amorphous SiO2 with 4.1 OH per nm², band of the Si-O stretch of O bonded to Hf and Si (mixed with the Si-O stretch of OH bonded to Si; motion of the slab's own bonds; the higher in wavenumber of 2 such; one mode per cell) at the reacting site after the step O-H* + O-Hf(C5H5)(NMe2)2* → (O)2Hf(C5H5)(NMe2)* + HNMe2 (earlier: HfCp(NMe2)3 binds at O-H and loses NMe2 as HNMe2), 1.5 nm² cell by r2SCAN+rVV10 (remark: such values missed their lab check in r2SCAN+rVV10; one small patch, and a learned potential made the glass; the product may have lower forms) → harmonic vibrational wavenumber ν̃ 1020 1/cm, harmonic wavenumber with deuterium substituted for hydrogen 1019 1/cm
monoclinic HfO2, nearest-neighbor H_i–N_O pair, charge +2, at a 3-fold site of O, C1 symmetry, local vibrational mode: the highest of 3, mainly a stretch of N-H by RPBE at r2SCAN's lattice → ω_harm 3343 1/cm
AlN(10-10) slab with a single H adsorbed on every top-layer N and a single NH2 on every top-layer Al, band of the C-H stretch of CH3 bonded to N (the 2nd highest in wavenumber of 3 such; 2 modes per cell) at the reacting site after the step N-H* + Hf(NEtMe)4 → N-Hf(NEtMe)3* + HNEtMe, 0.9 nm² supercell by rev-vdW-DF2 (remark: the product may have lower forms) → intensity-weighted average harmonic wavenumber 2878 1/cm
4H-SiC in P63mc, vacancy of Si next to interstitial H, 4H polytype, charge -2, C1 but nearly Cs symmetry, local vibrational mode: the 2nd highest of 3, a bend or wag of H across its bond to C by r2SCAN → ω_harm 1045 1/cm, harmonic vibrational frequency with carbon-13 substituted for carbon-12 at a neighbouring site 1.10 Å from the defect's hydrogen atom 1039 1/cm
gaseous In(SH)⁻, doublet, anion of: (sulfanyl)indium by ωB97X-D3(BJ) → harmonic vibrational frequency of mode 1 of 3 (ascending order) 251 1/cm, harmonic vibrational frequency of mode 2 of 3 (ascending order) 456 1/cm, harmonic vibrational frequency of mode 3 of 3 (ascending order) 2744 1/cm
Si-I, nearest-neighbor N_i–C_Si pair, charge -1, Cs symmetry, local vibrational mode: the 3rd highest of 5 by RPBE at r2SCAN's lattice → harmonic wavenumber for a supercell of 64 lattice sites with single-k-point sampling 638 1/cm
clean Ru(0001) surface, band of the in-plane vibration of H bonded to three Ru (2 modes per cell) at the reacting site before the step F* + H* → HF (earlier: HF dissociates at a bond to H), 1.0 nm² supercell by r2SCAN+rVV10 (remark: such values missed their lab check in r2SCAN+rVV10) → intensity-weighted average harmonic wavenumber 804 1/cm, harmonic wavenumber with deuterium substituted for hydrogen 569 1/cm
hydroxylated hexagonal La2O3(0001), with 10.0 OH per nm², band of the bend of OH bonded to three La (the 2nd highest in wavenumber of 6 such; one mode per cell), 1.2 nm² cell by r2SCAN+rVV10 (remark: such values missed their lab check in r2SCAN+rVV10; one of several forms of this termination) → harmonic vibrational wavenumber ν̃ 899 1/cm, harmonic wavenumber with deuterium substituted for hydrogen 644 1/cm
beta-Ga2O3, nearest-neighbor Hf_Ga–C_O pair, charge -1, at a 6-fold site of Ga and a 4-fold site of O, C1 symmetry, local vibrational mode: the only one, mainly a stretch of Ga-C by HSE06 at r2SCAN's lattice (remark: its lab check passed, but had no case like this) → ω_harm 926 1/cm
sapphire (Al2O3), O_i, charge -2, C2 symmetry, local vibrational mode: the highest of 2 by PBEsol at r2SCAN's lattice (remark: its lab check passed, but had no case like this) → harmonic wavenumber for a supercell of 80 lattice sites with single-k-point sampling 950 1/cm
(0001)-oriented β-Si3N4 with 6.0 NH2 and 6.0 NH surface species per nm², band of the symmetric N-C stretch of CH3 bonded to N (mixed with the rock of CH3 bonded to N; 2 modes per cell) at the reacting site after the step N-H* + SiMe2(NMe2)2 → N-SiMe(NMe2)2* + CH4, 1.5 nm² supercell by PBEsol (remark: such values missed their lab check in r2SCAN+rVV10; the product may have lower forms) → intensity-weighted average harmonic wavenumber 982 1/cm
otherwise H-terminated Ge(110), band of the antisymmetric deformation of SiH3 bonded to Ge (2 modes per cell) at the reacting site after the step SiH4(g) → SiH3* + H* (at two bonded surface atoms (bare Ge and bare Ge)), 1.4 nm² supercell by PBEsol (remark: the product may have lower forms) → intensity-weighted average harmonic wavenumber 880 1/cm
gaseous SbH2F⁻, doublet, anion of: fluorodihydridoantimony by ωB97X-D3(BJ) → harmonic vibrational frequency of mode 1 of 6 (ascending order) 296 1/cm, harmonic vibrational frequency of mode 2 of 6 (ascending order) 303 1/cm, harmonic vibrational frequency of mode 3 of 6 (ascending order) 503 1/cm, harmonic vibrational frequency of mode 4 of 6 (ascending order) 908 1/cm, harmonic vibrational frequency of mode 5 of 6 (ascending order) 1538 1/cm, harmonic vibrational frequency of mode 6 of 6 (ascending order) 1927 1/cm
hexagonal GaN, nearest-neighbor Zn_Ga–B_Ga pair, charge -1, C1 symmetry, local vibrational mode: the 3rd highest of 8 by HSE06 at r2SCAN's lattice (remark: may lie within the host's longitudinal optical band) → ω_harm 763 1/cm
gaseous TiBr3, name: titanium tribromide by ωB97X-D3(BJ) → harmonic vibrational frequency of mode 1 of 6 (ascending order) 64 1/cm, harmonic vibrational frequency of mode 2 of 6 (ascending order) 64 1/cm, harmonic vibrational frequency of mode 3 of 6 (ascending order) 72 1/cm, harmonic vibrational frequency of mode 4 of 6 (ascending order) 232 1/cm, harmonic vibrational frequency of mode 5 of 6 (ascending order) 415 1/cm, harmonic vibrational frequency of mode 6 of 6 (ascending order) 415 1/cm
clean AlAs(110), band of the skeletal bend at C bonded to As and three C (mixed with the bend of AsH bonded to Al and C; bend of AsH bonded to three Al; the 2nd highest in wavenumber of 3 such; one mode per cell) at the reacting site after the step AsH2C(CH3)3(g) → AsHC(CH3)3* + H* (at two bonded surface atoms (bare Al and bare As)), 1.4 nm² supercell by rev-vdW-DF2 (remark: the product may have lower forms) → harmonic vibrational wavenumber ν̃ 507 1/cm